Simulation summary

* beta-HfB₂O₅: DFT-r2SCAN self-trapped hole (STH) binding energy 0.73 eV, depth of the hole polaron level 1.92 eV
* rutile HfO2 (P42/mnm): DFT-r2SCAN self-trapped hole (STH) binding energy 0.31 eV, depth of the hole polaron level 1.48 eV
* orthorhombic VZnMgBiO₆ (Ama2, #40): DFT-r2SCAN self-trapped hole (STH) binding energy 0.40 eV, depth of the hole polaron level 0.88 eV
* orthorhombic antimony sesquioxide (Pccn, #56): DFT-r2SCAN self-trapped hole (STH) binding energy 0.13 eV, depth of the hole polaron level 0.81 eV
* trigonal Al₁₂CuLi₈Na₃O₂₄ (P3̄m1, #164): DFT-r2SCAN self-trapped hole (STH) binding energy 1.29 eV, depth of the hole polaron level 2.62 eV
* orthorhombic HfCu₂CaO₄ (Pnnm, #58): DFT-r2SCAN self-trapped hole (STH) binding energy 0.19 eV, depth of the hole polaron level 0.51 eV
* monoclinic RbKHfO₄ (P2₁/c, #14): DFT-r2SCAN self-trapped hole (STH) binding energy 1.47 eV, depth of the hole polaron level 3.03 eV, O-centered hole polaron level depth 3.03 eV
* rock-salt strontium monoxide: DFT-r2SCAN self-trapped hole (STH) binding energy 0.36 eV, depth of the hole polaron level 1.32 eV, O-centered hole polaron level depth 1.32 eV